{"formula": "MgO", "sg": "Fm-3m", "case": "vacancy of O next to a vacancy of O, charge +1, spin 1/2, about D2h symmetry, nucleus: Mg with 5 O at 2.03 to 2.10 Å, with the most spin, mean of 4 alike", "xc": "DD-PBE0 on HSE06 geometries", "remark": "the isotropic part lacks core polarization", "²⁵Mg Fermi contact term a_iso [MHz]": -10.9, "dipolar hyperfine constant b(²⁵Mg) with A∥ = a + 2b [MHz]": -1.23}